Computed values

At the GAM level, the (010) SrYAuSe3 surface [#11] (6.1 Å film) (remark: doubtful: it includes the strain energy of another functional's geometry) shows an E_surf of 0.6 J/m^2.

At the PBEsol level, Ti4MoN4 [#87] (remark: without LO-TO splitting) shows a highest phonon wavenumber at q = 0 (without LO–TO splitting) of 647 1/cm.

According to SevenNet-l3i5 (machine-learned potential), CdSn5Te5S [#8] has an incompressibility of 28 GPa.

At the r²SCAN level, a neutral In vacancy in InAl4N5 [Imm2] (50-atom cell) shows a net μ_spin per cell of 3 μB and a largest local magnetic moment (spin contribution) of 0.610 μB.